{"compound": "Ga2Te3", "space_group": "Fddd", "method": "PBEsol", "density of states within about 0.4 eV of the Fermi level [states/eV per atom]": 0.556}
{"compound": "Pd2Au8InSn", "space_group": "No. 2", "system": "-2.25% biaxial strain parallel to (001), zero out-of-plane strain", "method": "r²SCAN", "density of states within about 0.4 eV of the Fermi level [states/eV per atom]": 0.297, "mean in-plane stress, positive in tension [GPa]": -7.668}
{"compound": "YB2C", "space_group": "No. 51", "method": "HISS", "density of states within about 0.2 eV of the Fermi level [states/eV per atom]": 0.193}
{"compound": "C7H8Cl2O4", "space_group": "C2", "system": "at 4 GPa", "method": "HSE06+D3", "calculated smallest direct gap [eV]": 5.223}
{"compound": "InGaBi2", "space_group": "No. 40", "method": "PBEsol", "energy of formation [eV/atom]": 0.04}
{"compound": "Ta4GaB", "space_group": "No. 124", "method": "PET-OMAD-S (machine-learned potential)", "bulk modulus [GPa]": 196}
{"compound": "HgI", "space_group": "I4/mmm", "system": "at 2 GPa", "method": "BEEF-vdW", "mean electron mass [m_e]": 0.18}
{"compound": "Pb2LaNbO6", "space_group": "No. 12", "method": "PBEsol", "calculated smallest direct gap [eV]": 1.922}
{"compound": "NbAg5Zn4", "space_group": "No. 123", "method": "HSE06", "energy of formation [eV/atom]": 0.03}
{"compound": "NaTlIn2Cl4", "space_group": "No. 10", "method": "HSE06", "calculated band gap [eV]": 2.01}
{"compound": "C3Si3N8", "space_group": "No. 174", "method": "r2SCAN0", "calculated smallest direct gap [eV]": 4.927}
{"compound": "Sc5Sn4", "space_group": "C2/m", "method": "r²SCAN", "bulk modulus [GPa]": 72}
{"compound": "B2SbAs", "space_group": "No. 8", "method": "PBEsol", "hole mass (harmonic mean over directions) [m_e]": 0.297}
{"compound": "V5CuSi2", "space_group": "No. 115", "method": "r²SCAN", "volume [Å³/atom]": 12.7}
{"compound": "Lu6TeO12", "space_group": "R-3", "method": "r²SCAN", "mean electron mass [m_e]": 0.65}
{"compound": "Tl2NaSmCl6", "space_group": "No. 225", "method": "PBEsol+SOC", "remark": "doubtful: so small a gap may close between the k-points", "calculated band gap [eV]": 0.06}
{"compound": "K2Fe2AlGaH12", "space_group": "C2", "system": "+3% biaxial strain in the (001) plane", "method": "MN12-L", "calculated band gap [eV]": 1.38}
{"compound": "NiGe2", "space_group": "No. 12", "system": "under uniaxial strain of +3% in the [100] direction", "method": "r²SCAN", "lattice constant a [Å]": 8.552, "lattice constant b [Å]": 3.624, "lattice constant c [Å]": 6.965, "density [g/cm³]": 7.446, "mean distance to the nearest neighbour [Å]": 2.450, "shortest distance from Ni to its first shell of neighbours [Å]": 2.409}
{"compound": "Tl4CdHgSi2Te8", "space_group": "No. 111", "method": "r²SCAN", "hole mass (harmonic mean over directions) [m_e]": 0.605, "median energy of the optical transitions [eV]": 3.688}
{"compound": "Fe10CoPd", "space_group": "C2/m", "system": "-2% uniaxial strain along [010]", "method": "PET-OMat-S (machine-learned potential)", "volume [Å³/atom]": 11.9}
{"compound": "Hg2Sn2AsSb3", "space_group": "No. 8", "method": "r²SCAN", "volume [Å³/atom]": 33.6}
{"compound": "V5Ru4Ni", "space_group": "No. 123", "method": "LAK", "remark": "doubtful: it includes the strain energy of another functional's geometry", "energy of formation [eV/atom]": -0.25}
{"compound": "HfTi2S6", "space_group": "No. 12", "system": "fixed HfZr2S6 cell", "method": "rev-vdW-DF2", "calculated smallest direct gap [eV]": 0.375}
{"compound": "SrFeSb2O6", "space_group": "No. 146", "method": "PBEsol+SOC", "calculated band gap [eV]": 0.16}